DFT results

Compound; System; Method; Remark; Result
amorphous In-Ga-O with In:Ga = 1:1; "Ga atom (bonded to 4 O; 3.48 Å from the defect) at interstitial H (charge -1; as H on metal; nearest metals In at 1.8 Å, In at 2.0 Å, Ga at 3.1 Å, Ga at 3.5 Å and Ga at 3.7 Å)"; LAK on r2SCAN geometries; "such values missed their lab check; a learned potential made the glass; usually not the lowest form at this charge"; quadrupole interaction constant C_Q of the ⁷¹Ga nucleus 22.2 MHz
glassy Ga₂O₃; "Ga atom (bonded to 4 O and 1 H; to 5 O without the defect; 1.93 Å from the defect) at an O vacancy with one H 2.9 Å away (charge -1; as H on metal; the missing O was bonded to 3 Ga; the metals nearest to the vacant site are Ga at 1.3 Å, Ga at 1.6 Å, Ga at 2.6 Å, Ga at 3.5 Å and Ga at 3.5 Å)"; HSE06 on r2SCAN geometries; "such values missed their lab check; a learned potential made the glass; metals trap two of the electrons"; quadrupole interaction constant C_Q of the ⁷¹Ga nucleus -21.4 MHz
amorphous In-Ga oxide (In:Ga = 1:2); "Ga atom (bonded to 4 O; 3.67 Å from the defect) at interstitial H (charge -1; as H on metal; nearest metals Ga at 1.6 Å, In at 2.5 Å, Ga at 2.7 Å, Ga at 2.8 Å and In at 3.5 Å)"; HSE06 on r2SCAN geometries; "such values missed their lab check; a learned potential made the glass; usually not the lowest form at this charge; includes a lasting rearrangement of the glass"; quadrupole interaction constant C_Q of the ⁷¹Ga nucleus 13.9 MHz
amorphous In-Ga-O with In:Ga = 1:5; "Ga atom (bonded to 4 O; 3.86 Å from the defect) at an O vacancy holding one H (charge +1; as H on metal; the missing O was bonded to 3 Ga; nearest metals Ga at 1.5 Å, Ga at 1.9 Å, Ga at 3.4 Å, Ga at 3.6 Å and Ga at 3.6 Å)"; DFT-r2SCAN; "such values missed their lab check; a learned potential made the glass; includes a lasting rearrangement of the glass"; "quadrupole interaction constant C_Q of the ⁷¹Ga nucleus 22.7 MHz; electric-field-gradient (EFG) asymmetry η 0.60"
amorphous Ga-Zn-O with Ga:Zn = 2:1; "Ga atom (bonded to 4 O; 3.53 Å from the defect) at interstitial H (charge -1; as H on metal; nearest metals Ga at 1.5 Å, Ga at 2.5 Å, Ga at 2.8 Å, Ga at 3.0 Å and Ga at 3.1 Å)"; DFT-r2SCAN; "such values missed their lab check; a learned potential made the glass; usually not the lowest form at this charge"; "quadrupole interaction constant C_Q of the ⁷¹Ga nucleus -15.3 MHz; electric-field-gradient (EFG) asymmetry η 0.40"
non-crystalline In–Ga–Zn oxide with [In]:[Ga]:[Zn] = 1:2:1; "Ga atom (bonded to 4 O and 1 H; to 4 O without the defect; 1.75 Å from the defect) at an O vacancy with one H 3.9 Å away (charge -1; as H on metal; the missing O was bonded to 1 In, 2 Ga and 1 Zn; the metals nearest to the vacant site are Ga at 1.8 Å, In at 2.0 Å, In at 2.2 Å, Zn at 2.5 Å and In at 3.2 Å)"; DFT-r2SCAN; "such values missed their lab check; a learned potential made the glass; the structure isn't a minimum in HSE06; metals trap two of the electrons, and in HSE06 such forms are almost never as stable as charge +1"; "quadrupole interaction constant C_Q of the ⁷¹Ga nucleus 11.6 MHz; electric-field-gradient (EFG) asymmetry η 0.57"
non-crystalline In–Ga–Zn oxide with [In]:[Ga]:[Zn] = 2:3:1; "Ga atom (neighbours O at 1.82, 1.83, 1.84 and 1.88 Å; nearest metal Ga at 3.04 Å; 2.37 Å from the defect) at interstitial H (charge +1; as a hydroxyl; nearest metals Ga at 2.4 Å, In at 2.5 Å, Ga at 2.5 Å, Ga at 2.8 Å and Ga at 3.0 Å)"; LAK on r2SCAN geometries; "such values missed their lab check; a learned potential made the glass; includes a lasting rearrangement of the glass"; "quadrupole interaction constant C_Q of the ⁷¹Ga nucleus 12.8 MHz; electric-field-gradient (EFG) asymmetry η 0.47"
amorphous In-Ga-Zn oxide (In:Ga:Zn = 1:4:1); "Ga atom (bonded to 4 O; 3.84 Å from the defect) at an O vacancy (charge 0; the missing O was bonded to 1 In and 3 Ga; nearest metals Ga at 1.5 Å, Ga at 2.0 Å, Ga at 2.4 Å, In at 2.5 Å and Ga at 3.2 Å)"; DFT-r2SCAN; "such values missed their lab check; a learned potential made the glass"; "quadrupole interaction constant C_Q of the ⁷¹Ga nucleus 13.8 MHz; electric-field-gradient (EFG) asymmetry η 0.76"
amorphous Ga-Zn-O with Ga:Zn = 1:1; "Ga atom (bonded to 5 O; 2.83 Å from the defect) at interstitial H (charge -1; as a hydroxyl; nearest metals Ga at 2.4 Å, Zn at 2.5 Å, Zn at 2.5 Å, Ga at 2.8 Å and Ga at 3.0 Å)"; DFT-r2SCAN; "such values missed their lab check; a learned potential made the glass; metals trap two of the electrons"; "quadrupole interaction constant C_Q of the ⁷¹Ga nucleus -15.0 MHz; electric-field-gradient (EFG) asymmetry η 0.56"
amorphous Ga-Zn-O with Ga:Zn = 5:1; "Ga atom (bonded to 4 O; 2.93 Å from the defect) at an O vacancy (charge 0; the missing O was bonded to 2 Ga and 1 Zn; nearest metals Ga at 1.3 Å, Zn at 1.8 Å, Ga at 2.4 Å, Ga at 2.9 Å and Zn at 3.5 Å)"; HSE06 on r2SCAN geometries; "such values missed their lab check; a learned potential made the glass"; quadrupole interaction constant C_Q of the ⁷¹Ga nucleus 32.9 MHz
amorphous In-Ga-Zn oxide (In:Ga:Zn = 3:2:1); "Ga atom (bonded to 5 O; 3.16 Å from the defect) at an O vacancy (charge 0; the missing O was bonded to 1 In, 1 Ga and 2 Zn; nearest metals Ga at 1.7 Å, Zn at 2.0 Å, In at 2.4 Å, Zn at 2.5 Å and Ga at 3.2 Å)"; HSE06 on r2SCAN geometries; "such values missed their lab check; a learned potential made the glass; the sign means little, as η is near 1"; quadrupole interaction constant C_Q of the ⁷¹Ga nucleus 13.7 MHz
amorphous Ga-Zn oxide (Ga:Zn = 1:2); "Ga atom (bonded to 4 O; 2.61 Å from the defect) at interstitial H (charge -1; as a hydroxyl; nearest metals Zn at 2.4 Å, Ga at 2.6 Å, Zn at 2.6 Å, Ga at 2.6 Å and Zn at 3.0 Å)"; DFT-r2SCAN; "such values missed their lab check; a learned potential made the glass; metals trap two of the electrons, and in HSE06 such forms are almost never as stable as charge +1"; "quadrupole interaction constant C_Q of the ⁷¹Ga nucleus 15.3 MHz; electric-field-gradient (EFG) asymmetry η 0.48"